First-principles data

Calculations on a free-standing 6-cation-layer (0001) slab of hexagonal P-3m1 La2O3 (bare (2×2) cell, 1 Sc_La per 53 Å², dopants in the cation layer beneath the outermost one, indexed on a 3.9 × 3.9 × 6.1 Å cell) with one-shot HSE06 on r²SCAN+rVV10 orbitals and geometries (remark: the same calculation in r2SCAN+rVV10 missed its lab check) yield an energy of segregation from the centre of the film (negative if favourable) of -0.142 eV per Sc.